- Ga2Al5As7 in R3m: DFT (r2SCAN) (remark: doubtful) mean electron effective mass 0.34 electron masses
- MgCN2 in R-3m, +3% uniaxial strain along [0001]: DFT (LDA) volume 10.7 Å³ per atom
- TaRh4Al5 in P4/mmm: DFT (PBEsol) density of states within about 0.2 eV of the Fermi level 0.305 states/eV per atom, shear modulus (Hill average) 103.5 GPa, Young's modulus (Hill average) 264.6 GPa, elastic constant C11 346.5 GPa, elastic constant C12 117.8 GPa, elastic constant C13 146.7 GPa
- AgIn5 in P4/mmm: hybrid DFT (HSE06) (remark: without LO-TO splitting) highest zone-center phonon frequency 111 cm⁻¹
- BaMgAsH in P3m1: hybrid DFT (HSE06) computed band gap 2.48 eV
- V2CSn MAX phase in P63/mmc: PBEsol+DMFT largest lasting moment of a d shell in the paramagnet 0.208 μB, largest instantaneous moment of a d shell 1.820 μB, mass enhancement of the quasiparticles 1.262
- AgCu2I4 in P-42m: DFT (r2SCAN) (remark: without LO-TO splitting) highest zone-center phonon frequency 154 cm⁻¹
- Ta2NbV3Mn6 in Cmmm: DFT (r2SCAN) lowest optical phonon at the zone centre (negative if imaginary) 118.8 cm⁻¹
- AlTe in R3m, at 2 GPa: r²SCANh computed smallest direct gap 2.752 eV
- omega-phase Ti: DFT (r2SCAN) computed band gap 0.00 eV [lab value: Ti (hexagonal): band gap = 0 eV (a metal, no gap)]
- Al4P3N in R3m: DFT (PBEsol) (remark: without LO-TO splitting) highest zone-center phonon frequency 678 cm⁻¹
- SrPb2Br5Cl in Cm: DFT (r2SCAN) density 4.947 g/cm³, mean distance to the nearest neighbour 2.990 Å, lattice constant a 17.65 Å, lattice constant b 4.586 Å, lattice constant c 7.780 Å, β of the conventional cell 92.94 °
- RuPd5 in P-62m, +3% uniaxial strain along [11-20], other dimensions held: DFT (PBEsol) lowest optical phonon at the zone centre (negative if imaginary) 95.02 cm⁻¹
- La4Pt2Si5Ge in Fmm2: DFT (PBEsol) bulk modulus 100 GPa
- Ba2SrW2O9 in R-3m: r²SCAN+D3(BJ) (remark: doubtful: it includes the strain energy of another functional's geometry) formation energy -2.97 eV per atom
- TaAg2Cu3 in P4mm: hybrid DFT (HSE06) formation energy 0.16 eV per atom